DFT results

formula & theory & remark & result \\
\hline
P4/mmm PdHg(110) on Fm-3m Au(111) & r²SCAN+rVV10 & - & W_sep 2.11 J m-2; shortest interatomic distance across the interface 2.70 Å; junction contact potential -0.651 eV \\
Fm-3m Ag(111) on P-62m CaP(10-10) & r²SCAN+rVV10 & this method failed a lab check: work of separation & W_sep 1.51 J m-2 \\
film of TbHg(110) on InGaAs2(100) [zincblende (110)], fit 2 & r²SCAN+rVV10 & this method failed a lab check: work of separation & W_sep 1.69 J m-2 \\
film of CsS(101) on InAs(110), fit 2 & r²SCAN+rVV10 & - & W_sep 0.164 J m-2; shortest interatomic distance across the interface 3.61 Å; potential step due to the interface dipole -1.61 eV \\
film of PtSb(10-10) on Hf(0001) & r²SCAN+rVV10 & - & W_sep 3.29 J m-2; shortest interatomic distance across the interface 2.65 Å; junction contact potential 0.0304 eV \\
film of Pt(111) on Nb2AlC(0001) & r²SCAN+rVV10 & - & W_sep 6.01 J m-2; shortest interatomic distance across the interface 2.53 Å; junction contact potential 1.03 eV \\
film of KSmS2(10-14) on GaAs(110) & r²SCAN+rVV10 & - & W_sep 0.532 J m-2; shortest interatomic distance across the interface 2.44 Å; potential step due to the interface dipole -1.32 eV \\
film of Sn(100) on TiB(210), fit 4 & r²SCAN+rVV10 & - & W_sep 2.28 J m-2; shortest interatomic distance across the interface 2.32 Å; junction contact potential -0.143 eV \\
Mo(110)–LiF(001) interface & r²SCAN+rVV10 & this method failed a lab check: a work of adhesion's change between two substrates & W_sep 0.360 J m-2; work of adhesion (lesser of the work of separation and twice the metal surface energy) 0.361 J m-2; Young–Dupré contact angle 153 degrees \\
Fdd2 PtF4(010) on I4/mmm Sr3Ti2O7(001) & r²SCAN+rVV10 & - & W_sep 1.24 J m-2; shortest interatomic distance across the interface 2.52 Å; potential step due to the interface dipole 5.57 eV \\
I-42d AgAlS2(101) on P-4m2 InGaP2(100) [zincblende (110)] & r²SCAN+rVV10 & - & W_sep 0.735 J m-2; shortest interatomic distance across the interface 2.40 Å; potential step due to the interface dipole 0.287 eV \\
film of Sr2ZnN2(001) on CaS(100), fit 2 & r²SCAN+rVV10 & - & W_sep 0.864 J m-2; shortest interatomic distance across the interface 2.59 Å; potential step due to the interface dipole -2.25 eV \\
film of trigonal Si3N4(10-10) on cubic GaN(110) & r²SCAN+rVV10 & - & W_sep 2.79 J m-2; shortest interatomic distance across the interface 1.71 Å; potential step due to the interface dipole -0.521 eV \\
film of PbI2(0001) [4H polytype] on CdTe(111)B & r²SCAN+rVV10 & - & W_sep 0.267 J m-2; shortest interatomic distance across the interface 3.41 Å; potential step due to the interface dipole -0.461 eV \\
film of YNiSb(100) on Xe(100), fit 4 & r²SCAN+rVV10 & - & W_sep 0.347 J m-2; shortest interatomic distance across the interface 2.98 Å; potential step due to the interface dipole 1.30 eV \\
film of Sb(01-15) on orthorhombic CaSnO3(010) & r²SCAN+rVV10 & this method failed a lab check: work of separation & W_sep 0.563 J m-2 \\
film of Ti5Si3(10-10) on TaSb2(001) & r²SCAN+rVV10 & - & W_sep 3.52 J m-2; shortest interatomic distance across the interface 2.54 Å; junction contact potential -0.0213 eV \\
film of CaCd2P2(0001) on hexagonal CdSe(0001)A, fit 2 & r²SCAN+rVV10 & - & W_sep 0.874 J m-2; shortest interatomic distance across the interface 2.78 Å; potential step due to the interface dipole -0.520 eV \\
Cmcm YSi(010) on P-6m2 TaN(10-11) & r²SCAN+rVV10 & - & W_sep 3.22 J m-2; shortest interatomic distance across the interface 2.54 Å; junction contact potential -1.79 eV \\
film of Cu2SnTe3(010) on Cu(110), fit 4 & r²SCAN+rVV10 & - & W_sep 1.58 J m-2; shortest interatomic distance across the interface 2.47 Å; junction contact potential 0.0411 eV \\
film of MgMoN2(10-12) on MgO(100) & r²SCAN+rVV10 & - & W_sep 1.21 J m-2; shortest interatomic distance across the interface 2.14 Å; potential step due to the interface dipole 1.69 eV \\
I-42m Cu2CdSnTe4(001) on Fd-3m Ge(100) & r²SCAN+rVV10 & - & W_sep 0.919 J m-2; shortest interatomic distance across the interface 2.42 Å; potential step due to the interface dipole 0.165 eV \\
film of Si2N2O(110) on Ca2Sn(100) & r²SCAN+rVV10 & - & W_sep 2.56 J m-2; shortest interatomic distance across the interface 2.41 Å; potential step due to the interface dipole 1.27 eV \\
film of LaRu2(111) on Mg2V2O7(001) & r²SCAN+rVV10 & this method failed a lab check: work of separation & W_sep 1.46 J m-2 \\